Within HSE06 on r2SCAN geometries, an O atom (bonded to 3 In at 2.04 to 2.10 Å) in InGaZnO4 in the amorphous phase (sample 4, generated by quenching, no defect introduced) (remark: such values missed their lab check; a learned potential made the glass) is found to have a ¹⁷O quadrupole coupling C_Q (eQV_zz/h) of 5.36 MHz.